Computed values

When monoclinic dinitrogen tetroxide [P21/c] is calculated with HSE06 with spin-orbit coupling, the spin splitting at the bottom of the conduction band with the HSE06 hybrid functional is 0.000 meV, the E_g (HSE06+SOC) is 4.17 eV, the VBM spin splitting (HSE06) is 0.000 meV, the HSE06 linear spin-splitting constant α_VBM is 0.00 eV Å, the CBM k-linear spin-splitting strength (HSE06+SOC) is 0.00 eV Å and the HSE06 lowest direct band gap minus fundamental band gap, both including spin–orbit coupling is 0.06 eV.
We ran HSE06 with spin-orbit coupling on AlO7SbSr3 [I4mm] and found that its spin splitting at the bottom of the conduction band with the HSE06 hybrid functional is 0.000 meV, its E_g (HSE06+SOC) is 3.13 eV, its VBM spin splitting (HSE06) is 0.000 meV, its HSE06 lowest direct band gap minus fundamental band gap, both including spin–orbit coupling is 0.58 eV and its valence-band-edge valley splitting calculated with HSE06 is 0.000 meV.
When PN2H [P212121] is calculated with HSE06 with spin-orbit coupling, the spin splitting at the bottom of the conduction band with the HSE06 hybrid functional is 0.000 meV, the E_g (HSE06+SOC) is 6.20 eV, the VBM spin splitting (HSE06) is 0.000 meV, the HSE06 linear spin-splitting constant α_VBM is 0.01 eV Å, the CBM k-linear spin-splitting strength (HSE06+SOC) is 0.01 eV Å and the HSE06 lowest direct band gap minus fundamental band gap, both including spin–orbit coupling is 0.00 eV.
We ran HSE06 with spin-orbit coupling on Al2CaN6Si2Sr [P1] and found that its spin splitting at the bottom of the conduction band with the HSE06 hybrid functional is 0.000 meV, its E_g (HSE06+SOC) is 4.63 eV, its VBM spin splitting (HSE06) is 2 meV, its CBM k-linear spin-splitting strength (HSE06+SOC) is 0.02 eV Å, its HSE06 lowest direct band gap minus fundamental band gap, both including spin–orbit coupling is 0.00 eV and its valence-band-edge valley splitting calculated with HSE06 is 0.000 meV.